First-principles data

tetragonal CrMn₃Pt₁₂ (P4/mmm, tetragonal); DFT (r2SCAN); net magnetic moment μ 1.05 μB per atom
monoclinic Tl₃BiNp₂S₆ (C2/m, monoclinic); r²SCAN+rVV10; net magnetic moment μ 0.00 μB per atom
monoclinic La₁₂Co₅Ir (C2/m, monoclinic); r²SCAN+rVV10; net magnetic moment μ 0.00 μB per atom
K2CdNpO6 (Fm-3m); DFT (r2SCAN); net magnetic moment μ 0.10 μB per atom